| formula | space group | case | theory | remark | migration barrier [eV] |
|---|---|---|---|---|---|
| cubic Ta | Im-3m | jump of one solute Ti atom into a neighboring Ta vacancy, 2.86 Å jump with fractional vector 0.5, 0.5, 0.5 | r2SCAN | not checked against measurements | 0.60 |
| hexagonal Ru | P63/mmc | jump of one host Ru atom into a neighboring Ru vacancy, 2.64 Å jump with fractional vector 0.33, 0.67, 0.5 | RPBE | not checked against measurements | 2.18 |
| cubic Mo | Im-3m | jump of one solute W atom into a neighboring Mo vacancy, 2.73 Å jump with fractional vector 0.5, 0.5, 0.5 | PBEsol | not checked against measurements | 1.48 |
| cubic Cu | Fm-3m | jump of one solute Ag atom into a neighboring Cu vacancy, 2.53 Å jump with fractional vector 0, 0.5, 0.5 | RPBE | not checked against measurements | 0.50 |
| cubic Al | Fm-3m | jump of one solute Sb atom into a neighboring Al vacancy, 2.83 Å jump with fractional vector 0, 0.5, 0.5 | PBEsol | not checked against measurements | 0.29 |